Simulation summary

When tetragonal NiMn intermetallic in P4/mmm is calculated with DFT (PBE) (remark: doubtful), the mean density of states in a window of roughly ±0.4 eV centred on EF is 0.931 states/eV per atom.
When cubic Zr4Co7Ge6 (zirconium cobalt germanide) in Im-3m (+3.6% biaxial strain parallel to (111), zero out-of-plane strain) is calculated with r2SCAN meta-GGA, the mean density of states in a window of roughly ±0.4 eV centred on EF is 0.534 states/eV per atom.
When monoclinic IrPtNi6Si8 (iridium platinum nickel silicide) in Pm is calculated with DFT-LDA, the mean density of states in a window of roughly ±0.4 eV centred on EF is 0.279 states/eV per atom.
When CdFeTe2 in P-4m2 (+3% biaxial strain in the (001) plane, other dimensions held) is calculated with DFT (PBEsol) (remark: doubtful), the mean density of states in a window of roughly ±0.4 eV centred on EF is 0.737 states/eV per atom.
When tetragonal MoFe2Al intermetallic in I4/mmm (ε_biax = -3% in the (001) plane) is calculated with r2SCAN meta-GGA, the mean density of states in a window of roughly ±0.4 eV centred on EF is 0.578 states/eV per atom, the maximum atom-resolved spin moment is 2.240 μ_B, the strain energy Es is 20.42 meV per atom and the half-trace of the in-plane stress tensor (compression negative) is -7.347 GPa.
We ran WC on monoclinic ZrTa5C6 (zirconium tantalum carbide) in P2/m (ε_biax = -3% in the (001) plane) and found that its mean density of states in a window of roughly ±0.4 eV centred on EF is 0.309 states/eV per atom.
We ran DFT-LDA on alpha-Ti3C2Si and found that its mean density of states in a window of roughly ±0.4 eV centred on EF is 0.311 states/eV per atom.
We ran WC on cubic nonacobalt octasulfide (Co9S8) in Fm-3m (ε_biax = +1% in the (001) plane) and found that its mean density of states in a window of roughly ±0.4 eV centred on EF is 0.432 states/eV per atom.
When orthorhombic ScTaGa2 intermetallic in Pmn2_1 (cell parameters taken from ScTaSn2) is calculated with DFT (PBEsol), the mean density of states in a window of roughly ±0.4 eV centred on EF is 0.833 states/eV per atom.
When orthorhombic ordered NbS1.5Te0.5 in Imm2 is calculated with PBE+D3(BJ), the mean density of states in a window of roughly ±0.4 eV centred on EF is 0.683 states/eV per atom.
When orthorhombic MnFePtNi intermetallic in Pmmm (ε_biax = -2.4% in the (001) plane) is calculated with DFT-LDA, the mean density of states in a window of roughly ±0.4 eV centred on EF is 1.153 states/eV per atom, the maximum atom-resolved spin moment is 2.556 μ_B, the strain energy Es is 14.95 meV per atom and the half-trace of the in-plane stress tensor (compression negative) is -8.757 GPa.
When trigonal W2Nb2S7Se in P3m1 (uniaxial ε_[1-100] = +3%, ε⊥ = 0) is calculated with GFN1-xTB (tight binding), the mean density of states in a window of roughly ±0.4 eV centred on EF is 0.527 states/eV per atom, the strain energy Es is 6.731 meV per atom and the uniaxial stress (tension positive) is 4.048 GPa.
We ran r2SCAN+SOC on monoclinic TiTaSi2 (titanium tantalum silicide) in Pm and found that its mean density of states in a window of roughly ±0.4 eV centred on EF is 0.484 states/eV per atom.
When Ti2TaMoSe8 in Pmm2 (-2.4% biaxial strain in the (010) plane) is calculated with DFT-LDA, the mean density of states in a window of roughly ±0.4 eV centred on EF is 0.545 states/eV per atom, the strain energy Es is 15.27 meV per atom and the half-trace of the in-plane stress tensor (compression negative) is -5.160 GPa.
We ran GFN1-xTB (tight binding) on W3NbSSe7 in P3m1 and found that its mean density of states in a window of roughly ±0.4 eV centred on EF is 0.296 states/eV per atom.
When orthorhombic NbMo3Se8 (niobium molybdenum selenide) in Pmm2 is calculated with r2SCAN+D3(BJ) (remark: doubtful), the mean density of states in a window of roughly ±0.4 eV centred on EF is 0.256 states/eV per atom.